First-principles data

r2SCAN+rVV10 predicts that the (113) surface of La2Ac4O6Te3 (space group Fmmm) has a surface energy σ of 0.9 J m-2.